Computed values

crystal	symmetry	system	functional	remark	result
Na₂RbPS₄	I-42m	-	r²SCAN	-	lattice parameter a 7.039 Å; lattice parameter c 8.364 Å; theoretical density 2.329 g/cc; mean nearest-neighbour distance 2.411 Å
SnGe₃Si₈	P3m1	-	TASK	-	conduction-band effective mass 0.29 m₀
Ba₂CaV₂O₈	R-3m	-	AM05	-	computed Eg 3.9 eV
RbLiCd3O4	Cm	-	MACE-MPA-0 (machine-learned potential)	-	atomic volume 16 Å³ per atom
Hg₅S₂Se₃	Imm2	-	PET-MAD-S 1.6 (machine-learned potential)	-	lowest optical phonon frequency at Γ (imaginary shown as negative) 19.59 cm^-1
GaAl₃N₄	P3m1	ε_[0001] = +1.2%, uniaxial	r²SCAN	-	mean strain normal to the load axis -0.221 %
RbKO₂	C2/c	-	r²SCAN	-	average distance between Rb and its 6 nearest neighbours 2.793 Å
TaW₂CN₂	Cm	-	BEEF-vdW	-	formation energy from the elements -0.5 eV per atom
ScCu₄In	F-43m	-	r²SCAN	-	lattice parameter a 7.014 Å; theoretical density 7.968 g/cc; mean nearest-neighbour distance 2.621 Å; shortest In–neighbor distance in the first coordination shell 2.908 Å; maximum distance from In to its first-shell neighbors 3.037 Å
MAX-phase Zr₂InN	-	-	HSE	-	D(E) averaged from about 0.2 eV below to about 0.2 eV above EF 0.334 states/eV per atom
Ge₅Si	I-4m2	-	r²SCAN	doubtful: two programs disagree under PBEsol	lattice thermal conductivity parallel to c (300 K) 38.48 W/(m K)
BaLu₂Se₃	P-3m1	-	r²SCAN	-	formation energy from the elements -2.0 eV per atom
Ba₄Hf₃O₁₀	I4/mmm	pressure: 8 GPa	r²SCAN	-	lattice parameter a 4.110 Å; lattice parameter c 29.62 Å; theoretical density 8.261 g/cc; mean nearest-neighbour distance 2.215 Å; shortest Ba–neighbor distance in the first coordination shell 2.554 Å; maximum distance from Ba to its first-shell neighbors 2.914 Å
Pd₈Al	I4/mmm	-	r²SCAN	-	atomic volume 15 Å³ per atom
Ti₃Ir₂Si₃	P-62m	constrained to the Ti₃Ir₂Ge₃ lattice	v2-sregTM	-	D(E) averaged from about 0.2 eV below to about 0.2 eV above EF 0.720 states/eV per atom
ScGa4AlAs6	P3m1	-	PET-OMAD-S (machine-learned potential)	-	lowest optical phonon frequency at Γ (imaginary shown as negative) 15.24 cm^-1